1. Hf-Ag-Ga compound Hf₂AgGa₃ in Cm: DFT (r2SCAN) g(EF) 0.35 per eV per atom
2. Ag-Zn-Al compound Ag₃Zn₂Al₃ in P1̄: DFT (r2SCAN) electric field gradient Vzz at Zn -1.97 ×10²¹ V/m², electric field gradient asymmetry η at the zinc nucleus 0.36, magnitude of CQ(Zn) 5.82 MHz, frequency of the uppermost Zn NQR line 1.71 MHz
3. Cs2Pb3Br8 in C2/m: r2SCAN+rVV10 band-gap shift per unit pressure 82.4 meV/GPa, calculated band gap volume deformation potential -0.94 eV, calculated aV (lowest direct gap) -0.94 eV, bulk modulus 11.4 GPa
4. ScZrRhCu in F-43m: DFT (r2SCAN) Cu 3d electron count per atom (filled states) 9.7, centre of gravity of the occupied Cu 3d states with respect to the Fermi energy -3.42 eV
5. Lu-Ni-In compound Lu₂Ni₂In in P4/mbm: DFT (r2SCAN) absorption cross section per unit volume of a small sphere in water from 400 to 700 nm 19 μm²/μm³, absorption cross section per unit volume of a small sphere in water from 700 to 1350 nm 5.0 μm²/μm³
6. Hf-Zr-Cr compound HfZrCr₄ in F222: DFT (r2SCAN) C11 148 GPa, C12 49.0 GPa, C13 21.0 GPa, C22 152 GPa, C23 18.7 GPa, C33 154 GPa
7. Rb2IrBr4F2 in I4/mmm: r2SCAN+rVV10 shifted to the HSE06 gap calculated blueshift of the absorption onset from the bandgap 0.12 eV, direct optical absorption onset E_onset at 10 μm⁻¹ 1.82 eV, α_direct at λ = 589 nm 0.11 per μm, ideal solar cell efficiency for a 0.5 μm thick absorber with direct absorption only 9.5 %
8. MoTeO₆ in R3̄: DFT (r2SCAN) B0 78 GPa
9. Y-Nb-Ru compound YNb₂Ru₂ in I4/mmm: DFT (r2SCAN) average QTAIM charge of Y 1.70 e, average QTAIM charge of Nb 0.84 e, average QTAIM charge of Ru -1.69 e
10. Cs₄OAt₂ in I4/mmm: r2SCAN+rVV10 effective mass of electrons in the (001) plane 0.31 mₑ, conduction-band effective mass along c 0.37 mₑ
11. Sr-Zn-In compound Sr₆ZnIn₅ in Cmmm: DFT (r2SCAN) (remark: metallic, and in good metals electrons carry most of the heat) bulk modulus divided by modulus of rigidity 1.59, P-wave velocity VP 3.37 km s⁻¹, speed of sound (transverse waves) 1.97 km s⁻¹, vm 2.19 km s⁻¹, θD 203 K, κph,min 0.40 W/m·K
12. C₁₂H₁₃ClN₂O in Pmn2₁: r2SCAN+rVV10 shifted to the HSE06 gap direct optical absorption onset E_onset at 1 μm⁻¹ 3.89 eV, calculated blueshift of the absorption onset from the bandgap 0.04 eV, direct optical absorption onset E_onset at 10 μm⁻¹ 4.18 eV, α_direct at λ = 589 nm 0.00 per μm, ideal solar cell efficiency for a 0.5 μm thick absorber with direct absorption only 0.1 %